Calculated properties

CdTe, Na replacing Cd; r²SCAN+rVV10; distance from the Na atom to its nearest neighbour, Te (charge 0): 2.83 Å; displacement of the Na atom from the lattice site (charge 0): 0.22 Å